Q: What does HSE06 give for Fe on Si's site in alpha-quartz SiO2 (P3221) (charge -1, spin 5/2, about C2 symmetry, nucleus: Si with 4 O at 1.58 to 1.63 Å, 3.15 Å from the atom with the most spin, mean of 2 alike)?
A: The N↑ − N↓ in the atom's Voronoi cell is 0.014 electrons, the atomic s spin population ρs (PAW sphere) is 0.003 electrons, the site-projected net spin of p character (PAW sphere) is 0.006 electrons and the integrated d spin density inside the atomic PAW sphere is 0.005 electrons.

Task: estimate the scalar-relativistic r2SCAN result for an isolated neutral In–La atom pair (lowest electronic state found, spin-unrestricted) (remark: spin-contaminated, so the true ground state's may differ).
Answer: net number of unpaired electrons at 0.6 Å 2

Task: estimate the optB88-vdW//rev-vdW-DF2 result for RuCp2 adsorbed on Al-terminated RuAl(100) precovered with 14.9 Al per nm² (1.61 nm² cell) (remark: the same calculation in rev-vdW-DF2 missed its lab check on clean surfaces; the layer is metastable; it binds differently on the clean surface).
Answer: ΔE_ads relative to the clean surface (positive = weaker adsorption) -0.20 eV

Task: estimate the rev-vdW-DF2 result for the elementary step CH2CCHC* + O* → CHCCHC* + OH* on Rh(111) (remark: this method missed its lab check).
Answer: activation barrier with respect to the separately adsorbed reactants 1.54 eV

Task: estimate the r2SCAN with a full core hole result for an O atom (neighbours Ga at 1.87 Å (which has 4 O), Zn at 1.94 Å (4 O), In at 2.12 Å (5 O)) in amorphous In-Ga-Zn oxide (In:Ga:Zn = 1:3:6) (defect-free, quenched sample 1, 1 eV broadening, energy scale calibrated to ZnO's measured peak) (remark: not checked against measurements; a learned potential made the glass).
Answer: O K-edge absorption cross section at the 1st of 4 peaks 0.95 Mb, σ_peak (O K-edge, 2nd of 4 peaks) 0.65 Mb, O K-edge XANES intensity at the top of peak 3 of 4 (as a cross section) 0.52 Mb and O K-edge NEXAFS peak height (absolute cross section, 4th of 4 peaks) 0.52 Mb

Q: What does LDA give for polar orthorhombic Hf0.5Zr0.5O2 (space group 29) with cation-site La at 6.25% and compensating O vacancies on 1.56% of the O sublattice ((111) film at 0% biaxial strain, one quasi-random Hf15Zr15La2O63 cell, uniform polarization reversal with oxygen crossing the cation planes, through Pbcm) (remark: the same calculation in r2SCAN+rVV10 missed its lab check; real films switch at far lower fields)?
A: The intrinsic coercive field from the maximum slope of the switching path, forward is 17.9 MV/cm and the theoretical intrinsic coercivity from the steepest slope of the polarization-reversal path, backward is 16.7 MV/cm.

Task: estimate the r²SCAN result for a Ga atom (bonded to 4 O; 3.35 Å from the defect) at interstitial H (charge +1; as a hydroxyl; nearest metals Ga at 2.5 Å, Ga at 2.6 Å, Ga at 2.9 Å, Ga at 3.0 Å and Ga at 3.3 Å) in Ga2O3 in the amorphous state (remark: such values missed their lab check; a learned potential made the glass).
Answer: C_Q(⁷¹Ga) -16.2 MHz and ηQ 0.41

Q: What does r2SCAN+rVV10 give for wurtzite GaN with Sc on 50% of the cation sites (stress-free, one quasi-random Ga24Sc24N48 cell, uniform polarization reversal through the layered hexagonal structure) (remark: not checked against measurements)?
A: The activation barrier for ferroelectric switching is 78.8 meV per formula unit and the energy difference between the reversed and initial states at fixed dopant positions is 1.8 meV per formula unit.

Task: estimate the r2SCAN+rVV10 result for the reaction N-MoF5* + N2H4 → N-MoF4(NHNH2)* + HF (co-reactant's ligand exchange; following N-H* + MoF6 → N-MoF5* + HF; the grafted Mo is bonded to one N of the surface; one surface proton has also moved) on β-Si3N4(0001) surface with 6.0 NH2/nm² and 6.0 NH/nm² (1.50 nm² cell) (remark: not checked against measurements).
Answer: binding energy before reaction (negative if bound) -0.85 eV, reaction energy after desorption of the gaseous product, relative to the separated reactants 0.11 eV, E(separated products, best site found) − E(separated reactants) 0.02 eV, energy of reaction from isolated reactants to adsorbed products, before any product desorbs -0.68 eV and product desorption energy 0.79 eV

Q: What does ωB97M-V//ωB97X-D3(BJ) give for CF3CH2I⁻(g) → CF3(g) + CH2I⁻(g) (parent molecule: 1,1,1-trifluoro-2-iodoethane) (remark: not checked against measurements)?
A: The dissociation energy at 0 K is 4.14 eV.

Q: What does ωB97X-D3(BJ) give for gaseous CoCl2(NH3)⁻ (triplet, in loosely held pieces, anion of: amminedichlorocobalt)?
A: The zero-point energy is 1.036 eV, the harmonic wavenumber of the lowest-frequency vibration is 28 1/cm and the highest vibrational frequency in the harmonic approximation is 3594 1/cm.

Task: estimate the CCSD(T)//ωB97X-D3(BJ) result for dissociative electron capture by gaseous B(SH)3 to form the B(SH)2⁻ anion and neutral SH (remark: not checked against measurements).
Answer: thermochemical threshold at 0 K 3.10 eV

Task: estimate the HSE06 on r2SCAN geometries result for interstitial H (charge 0; with a neutral H atom or a hole on O) in amorphous In-Ga-Zn oxide (In:Ga:Zn = 1:2:1) (remark: not checked against measurements; a learned potential made the glass; such forms are almost never the stable ones; some sites aren't minima in HSE06; some sites ionize in HSE06).
Answer: rms width of the whole ESR spectrum from In, Ga and H hyperfine splittings (mean of 9 sites) 20.3 mT, square root of the second central moment of the full In, Ga and H EPR hyperfine pattern, minimum over 9 sites 15.3 mT, rms width of the whole ESR spectrum from In, Ga and H hyperfine splittings (largest of 9 sites) 27.2 mT and 1σ scatter over 9 sites in the square root of the second central moment of the full ESR spectrum from In, Ga and H hyperfine splittings 3.2 mT

Task: estimate the ωB97X-D3(BJ) result for gaseous HfCl(NH2)⁻ (doublet, anion of: amidochlorohafnium).
Answer: Hirshfeld charge on Hf -0.26 e, Hirshfeld charge on Cl -0.41 e, Hirshfeld charge of the amido ligand -0.33 e, Hirshfeld atomic spin population of hafnium 0.98, Hirshfeld atomic spin population of chlorine 0.01 and amido ligand spin population (Hirshfeld) 0.01

Task: estimate the rev-vdW-DF2//r2SCAN+rVV10 result for the reaction Ru(dmbd)(CO)3 → Ru(dmbd)(CO)3* (between the inhibitors; Ru(dmbd)(CO)3 = tricarbonyl(2,3-dimethylbutadiene)ruthenium) at a full inhibitor layer of pyridine (bound by pyridine → pyridine*; 2.5 per nm²) on clean Ru(0001) surface (1.57 nm² cell) (remark: not checked against measurements; the inhibitors move aside, over an unknown barrier; the top may be a constrained point on the way into the layer).
Answer: transition-state energy referenced to the reactants at infinite separation 1.19 eV and activation barrier relative to the adsorbed state 1.80 eV

Q: What does rev-vdW-DF2 give for chd adsorbed on Si/Ti-terminated C54-TiSi2(131) (axes a < b < c) (chd: 1,3-cyclohexadiene) (remark: this method missed its lab check)?
A: The adsorbate binding energy (negative = attractive) is -1.82 eV and the formation energy (reference species: CH4(g), H2(g)) is 4.73 eV.

Task: estimate the r²SCAN result for Lu/Nb co-substituted Pca2₁ HfO2 (Lu on 6.25% of cation sites, Nb on 6.25% of cation sites) (stress-free, one quasi-random Hf28Lu2Nb2O64 cell, uniform polarization reversal with oxygen crossing the cation planes, through Pbcm) (remark: not checked against measurements).
Answer: activation barrier for ferroelectric switching 171.8 meV per formula unit, energy difference between the reversed and initial states at fixed dopant positions 1.0 meV per formula unit and Psp (half the switching charge along c) 69.0 μC cm⁻²

Q: What does r2SCAN+rVV10 with HSE06 band edges give for Te on Sb's site in zinc-blende GaSb (F-43m) (in the growth that favours it most, with chemical potentials relative to the elements of -0.83 eV for Te and -0.42 eV for Sb) (remark: an unsure finite-size correction; not checked against measurements)?
A: The E_f(q = +1, EF = E_VBM) is 0.05 eV and the formation energy with the Fermi level at midgap is 0.49 eV.

Q: What does PBEsol on r2SCAN+rVV10 geometries give for a shorted capacitor of wurtzite AlN (0001) between NiAl(110) electrodes (8 cation planes thick, CsCl-type NiAl strained to fit the film, abrupt single-domain model) (remark: not checked against measurements; the electrode is strained by up to 6.0%)?
A: The Ez in the film (+z along the out-of-plane polarization) is 2.3 MV/cm.

Q: What does LAK on r2SCAN geometries give for a Zn atom (neighbours O at 1.93, 1.94 and 2.03 Å; nearest metal Ga at 2.64 Å; 3.05 Å from the defect) at an O vacancy holding one H (charge 0; as H on metal; the missing O was bonded to 2 Ga and 1 Zn; nearest metals Ga at 1.9 Å, Ga at 2.0 Å, Zn at 2.1 Å, Ga at 2.6 Å and Zn at 3.1 Å) in amorphous oxide of Ga and Zn in the atomic ratio 2:1 (remark: not checked against measurements; a learned potential made the glass; the isotropic part lacks core polarization; this form is never the stable one in HSE06)?
A: The zinc-67 isotropic hyperfine constant is 172 MHz, the smallest-magnitude principal value of the ⁶⁷Zn hyperfine tensor is 160 MHz, the intermediate-magnitude principal value of the ⁶⁷Zn hyperfine tensor is 164 MHz and the principal ⁶⁷Zn hyperfine coupling constant of largest magnitude is 192 MHz.

Task: estimate the r2SCAN+rVV10 result for the reaction La-O + HF → La-F + H-O of one molecule with one La-O bond in amorphous LaAlO3 (at one 2.53 Å bond picked for a low transition state, with the attacked La bonded to 6 O, and the leaving O to 1 Al and 3 La at angles of 96°, 98° and 174° to the bond, in the product) (remark: a learned potential made the glass; other bonds change too; the molecule falls apart with no barrier; the attacked bond doesn't fully break).
Answer: Bader effective charge of the La being attacked 2.16 e, atoms-in-molecules (AIM) net charge of the leaving oxygen -1.47 e, Bader charge on the F atom of the molecule -0.83 e and Bader effective charge of the H atom that undergoes transfer 0.65 e

Q: What does PBEsol give for the Lu-Cu-In compound Lu2Cu2In (P4/mbm, No. 127) (r2SCAN structure)?
A: The G/A (ballistic) across (001) is 0.718 ×10¹⁵ S/m², the G/A (ballistic) across (100) is 0.488 ×10¹⁵ S/m², the G/A (ballistic) across (110) is 0.467 ×10¹⁵ S/m², the G/A (ballistic) across (101) is 0.726 ×10¹⁵ S/m² and the G/A (ballistic) across (111) is 0.714 ×10¹⁵ S/m².

Task: estimate the PBEsol on HSE06 geometries result for an oxygen–strontium divacancy in antiferrodistortive SrTiO3 (charge +1, spin 1/2, on the O site with 4 Sr and 2 Ti at a mean 2.49 Å, about C1 symmetry, nucleus: O with 2 Ti at 1.86 to 1.95 Å and 3 Sr at 2.76 to 2.84 Å, 2.68 Å from the atom with the most spin) (remark: this charge is never the stable one; some of the distortion may be the host's own).
Answer: ¹⁷O isotropic hyperfine coupling constant -1.77 MHz, ¹⁷O axial hyperfine parameter b with A∥ = a + 2b -4.84 MHz, nuclear quadrupole coupling constant of ¹⁷O -0.77 MHz and N↑ − N↓ in the atom's Voronoi cell 0.029 electrons

Q: What does r2SCAN + harmonic transition-state theory give for a regular Si-O bond near the interface of SiO2 on the polar faces of GaN (1.3 Å into the amorphous SiO2 from interface 1, the Ga face, (0001), of GaN against SiO2, total charge 0, reaction: Si-O + H2O → Si-OH + H-O) (remark: one path at one site in one model; an end point may not be fully relaxed; more than one step, with one saddle converged; only H's modes are counted, with one too many at the saddle; no tunnelling; not checked against measurements)?
A: The KIE (kH/kD) of the forward reaction at 125 °C is 0.9 and the KIE (kH/kD) of the forward reaction at 400 °C is 0.9.

Q: What does rev-vdW-DF2 give for the Ir(CH2CHCH)(CO)3/Ir(111) adsorption system (remark: some starts fell apart, so it may be short-lived)?
A: The shortest Ir-Ir bond length at the adsorbate/surface interface is 2.69 Å, the shortest C-Ir distance (adsorbate C, surface Ir) is 1.96 Å, the longest intra-adsorbate Ir-C bond length is 2.15 Å, the longest intra-adsorbate C-C bond length is 1.47 Å and the longest intra-adsorbate C-O bond length is 1.18 Å.

Task: estimate the TASK on r2SCAN geometries result for SiGe (space group F-43m) doped with 7.3×10²⁰ cm⁻³ P occupying 3.12% of the Ge sublattice (ordered alloy, periodic array of neutral dopants, at the undoped r2SCAN lattice, no spin-orbit coupling) (remark: the same calculation in HSE06 missed its lab check).
Answer: calculated doped-minus-undoped band gap difference using the host-like band edges -0.029 eV

Task: estimate the rev-vdW-DF2 result for Nb(CH3O)2 adsorbed on Si-terminated NbSi2(10-12).
Answer: shortest Nb-Si distance (adsorbate Nb, surface Si) 2.56 Å, shortest Nb-Nb bond length at the adsorbate/surface interface 3.20 Å, shortest O-Si distance (adsorbate O, surface Si) 1.76 Å, longest intra-adsorbate Nb-O bond length 2.30 Å and longest intra-adsorbate C-O bond length 1.45 Å

Task: estimate the CCSD(T)//ωB97X-D3(BJ) result for the gas-phase ion-pair formation e⁻ + Si(OH)(OtBu) → Si(OH)⁺ + OtBu⁻ + e⁻ (remark: not checked against measurements).
Answer: thermochemical threshold at 0 K 9.67 eV

Task: estimate the HSE06 result for lithium at an interstitial site in 3C-SiC (with the pure elements as reservoirs) (remark: a lower state may be missing; not checked against measurements).
Answer: formation energy with the Fermi level at midgap 0.72 eV, ground-state defect charge for EF − EV = Eg/2 1 e and E_f(q = +1, EF = E_VBM) -0.40 eV

Task: estimate the PBEsol ΔSCF on r2SCAN+rVV10 geometries result for a surface Ni atom (bonded to H and 4 Si; 0.2 Å above the adsorbate-free surface's top heavy atom) beside intact adsorbed SiHMe3 on bare NiSi(010), in the setting Pnma, whose b is the shortest axis (coverage 0.89 per nm²) (remark: its lab check passed, but had no case like this; the thin slab distorts; the surface is metastable, as it has a lower form; its calibration, in a metal, may not carry over).
Answer: Fermi-referenced Ni 2p3/2 XPS binding energy calibrated to a single measured peak 853.04 eV

Q: What does LDA give for wurtzite-structure AlN with 25% of its cation sites occupied by Gd (stress-free, one quasi-random Al36Gd12N48 cell) (remark: the same calculation in r2SCAN+rVV10 missed its lab check)?
A: The electromechanical coupling factor kt² is 10.7 %.

Task: estimate the rev-vdW-DF2 result for the surface reaction COOH(a) → CO(a) + OH(a) on (Sc,Si)-terminated ScSi(010) in the c < a < b axis convention (remark: this method missed its lab check; the program warned about an electronic state; the saddle is mainly another motion than the bond's breaking).
Answer: barrier height from the adsorbed reactant to the transition state 0.33 eV